DFT results

Formula & Space group & Case & Method & Remark & Isotropic hyperfine coupling A$_{iso}$ of the ⁷³Ge nucleus [MHz] & ⁷³Ge anisotropic hf coupling A$_{aniso}$ (A∥ = A$_{iso}$ + 2A_aniso) [MHz] \\
\hline
rutile GeO2 & P42/mnm & Sb on Ge's site next to a vacancy of Ge, charge -2, spin 1/2, about C1 symmetry, nucleus: Ge with 6 O at 1.85 to 1.91 Å, 1.91 Å from the atom with the most spin & DD-PBE0 on HSE06 geometries & the isotropic part lacks core polarization & 11.7 & -0.23 \\
germanium & - & substitutional Mg impurity (Mg$_{Ge}$), at the measured lattice, charge -1, spin 1/2, about Cs symmetry, nucleus: Ge with 4 Ge at 2.42 to 2.45 Å, 2.42 Å from the atom with the most spin & r2SCAN on HSE06 geometries & not fully relaxed; probably depends on the cell's size; sensitive to the k-mesh; the isotropic part lacks core polarization & 0.55 & -0.79 \\